Computed values

hexagonal ordered Hf0.5Ti0.5N (space group P-6m2, hexagonal) (+2% uniaxial strain along [1-100]) was studied in CHGNet 0.3.0 (machine-learned potential), where its E_strain equals 2.112 meV atom⁻¹ and its uniaxial stress (+ tensile, − compressive) equals 3.413 GPa.

rhombohedral ScInY2O6 (space group R3, rhombohedral) (-2% biaxial strain in the (10-10) plane) was studied in PET-OMat-S (machine-learned potential), where its E_strain equals 7.032 meV atom⁻¹ and its average in-plane stress (tensile positive) equals -4.180 GPa.

Within rigid-ion Morse (force field), tetragonal ordered Mg0.5Zn0.5O (space group P-4m2, tetragonal) (-1.5% biaxial strain in the (001) plane) is found to have an E_strain of 1.266 meV atom⁻¹ and an average in-plane stress (tensile positive) of -1.186 GPa.

monoclinic K3TaNb2O9 (space group Cm, monoclinic) (+2% biaxial strain in the (100) plane) was studied in DFT-PBEsol, where its E_strain equals 7.608 meV atom⁻¹ and its average in-plane stress (tensile positive) equals 4.841 GPa.

NbRuCuAl (space group Pmmm) (+2.4% biaxial strain in the (001) plane, other dimensions held) was studied in MACE-MPA-0 (machine-learned potential) (remark: doubtful: it relaxed to a cell whose proportions differ from the given one's by over 8%), where its E_strain equals 23.44 meV atom⁻¹ and its average in-plane stress (tensile positive) equals 9.866 GPa.

Within BLYP, Ruddlesden-Popper Ba2SnO4 (space group I4/mmm, tetragonal) (+3% biaxial strain in the (110) plane, other dimensions held) is found to have an E_strain of 20.66 meV atom⁻¹ and an average in-plane stress (tensile positive) of 5.659 GPa.

Within PET-MAD-S 1.6 (machine-learned potential), monoclinic CuGaSSe (space group Cc, monoclinic) (+2.4% biaxial strain in the (100) plane, other dimensions held) is found to have an E_strain of 11.56 meV atom⁻¹ and an average in-plane stress (tensile positive) of 3.653 GPa.

monoclinic ordered AlAs0.5Sb0.5 (space group Cm, monoclinic) (-1.6% biaxial strain in the (100) plane) was studied in PET-OMat-S (machine-learned potential), where its E_strain equals 5.841 meV atom⁻¹ and its average in-plane stress (tensile positive) equals -2.177 GPa.

Within vdW-DF-C09, orthorhombic ordered Cd0.8Zn0.2Te (space group Imm2, orthorhombic) (-1% biaxial strain in the (001) plane) is found to have an E_strain of 0.848 meV atom⁻¹ and an average in-plane stress (tensile positive) of -0.397 GPa.

CuAu-ordered GaAs0.5P0.5 (space group P-4m2, tetragonal) (+3% biaxial strain in the (001) plane, other dimensions held) was studied in SevenNet-l3i5 (machine-learned potential), where its E_strain equals 18.06 meV atom⁻¹ and its average in-plane stress (tensile positive) equals 4.084 GPa.

FeSi-type RuSi (-1.5% uniaxial strain along [111]) was studied in PET-OMat-S (machine-learned potential), where its E_strain equals 2.746 meV atom⁻¹ and its uniaxial stress (+ tensile, − compressive) equals -4.584 GPa.

Within rev-vdW-DF2, tetragonal H (space group I4/mmm, tetragonal) (+2.4% uniaxial strain along [001]) is found to have an E_strain of 0.007 meV atom⁻¹ and a uniaxial stress (+ tensile, − compressive) of -0.021 GPa.